Calculated properties

With GGA-PBE, we obtain for Ru4Fe2AlB2 (P4/mmm) a lattice parameter a of 8.447 Å and a lattice parameter c of 2.937 Å.